HSE06 gives F interstitial in 3:1:1 (In:Ga:Zn) amorphous In-Ga-Zn oxide (at a site where it rests at charge -1 as a fluoride ion, with F bonded to In at 2.20 Å, In at 2.23 Å, Zn at 2.25 Å, Fermi level at the conduction band minimum, against ½F2) (remark: a learned potential made the glass; not checked against measurements; one site in one model) a formation energy (charge -1) of -2.59 eV.
RPBE//rev-vdW-DF2 predicts that CH<sub>3</sub>CH(CH<sub>3</sub>)NC(CH<sub>3</sub>)NC(CH<sub>2</sub>)CH<sub>2</sub> on the (111) surface of copper (remark: the same calculation in rev-vdW-DF2 missed its lab check) has a formation energy (against CH4(g), NH3(g) and H2(g)) of 11.04 eV.
HSE06 (relaxed in HSE06) predicts that F occupying the oxygen site in amorphous 1:3:2 In-Ga-Zn oxide (at an O site originally bonded to Ga at 1.84 Å, Ga at 1.85 Å, Zn at 1.99 Å, Fermi level at the conduction band minimum, against ½F2 and ½O2) (remark: a learned potential made the glass; not checked against measurements; one site in one model) has a formation energy (charge +1) of 0.09 eV.
optB88-vdW//rev-vdW-DF2 predicts that cyclo[CH(SiI)CHCHCHCH] on Si-terminated C54 TiSi<sub>2</sub>(111) (remark: the same calculation in rev-vdW-DF2 missed its lab check; some starts fell apart, so it may be short-lived) has a formation energy (against HI(g), SiH4(g), CH4(g) and H2(g)) of 4.33 eV.
rev-vdW-DF2 gives Si/Ti-terminated Ti<sub>5</sub>Si<sub>3</sub>(0001) with adsorbed CH<sub>3</sub>O (remark: this method missed its lab check; the program warned about an electronic state) a formation energy (against CH4(g), H2O(g) and H2(g)) of -1.48 eV.
optB88-vdW//rev-vdW-DF2 gives SiC adsorbed on Al/Ni-terminated NiAl(110) (remark: the same calculation in rev-vdW-DF2 missed its lab check) a formation energy (against CH4(g), SiH4(g) and H2(g)) of 2.17 eV.
HISS gives a substitutional chlorine impurity (Cl_O) in an amorphous oxide of In and Zn in the atomic ratio 2:1 (mean over sites, Fermi level at the conduction band minimum, against ½Cl2 and ½O2) (remark: a learned potential made the glass; not checked against measurements; some sites trap no further electrons) a formation energy (charge +1) of 1.37 eV.
RPBE//rev-vdW-DF2 predicts that Ti(CH2)(CH3) adsorbed on Si-terminated TiSi(210) (axes b < c < a) (remark: the same calculation in rev-vdW-DF2 missed its lab check) has a formation energy (against Ti(s), CH4(g) and H2(g)) of 1.94 eV.
HISS predicts that interstitial H near the interface of Al2O3 on GaN(0001) (3.7 Å into the amorphous Al2O3 from interface 1, the Ga face, (0001), of GaN against Al2O3, bonded to 1 O at charge +1, bonded to 1 Al at charge -1, Fermi level at the VBM of GaN, against H2 molecules) (remark: one site in one model; not checked against measurements) has a formation energy (charge 0) of 2.49 eV and a formation energy (charge -1) of 3.88 eV.
optB88-vdW//rev-vdW-DF2 predicts that OSiO on the (211) surface of iridium (remark: the same calculation in rev-vdW-DF2 missed its lab check) has a formation energy (against H2O(g), SiH4(g) and H2(g)) of -2.69 eV.
RPBE//rev-vdW-DF2 predicts that Ni(tmeda)Cl adsorbed on Ni(111) (tmeda: tetramethylethylenediamine) (remark: the same calculation in rev-vdW-DF2 missed its lab check; some starts fell apart, so it may be short-lived) has a formation energy (against Ni(s), CH4(g), NH3(g), HCl(g) and H2(g)) of 6.53 eV.
optB88-vdW//rev-vdW-DF2 gives the cyclic surface species cyclo[CCCHCHCH] on the mixed aluminum/iridium-terminated IrAl(110) face (remark: the same calculation in rev-vdW-DF2 missed its lab check) a formation energy (against CH4(g) and H2(g)) of 6.02 eV.